| compound | symmetry | functional | B0 [GPa] |
|---|---|---|---|
| Sr2LuBiO6 | P21/c | r2SCAN | 135 |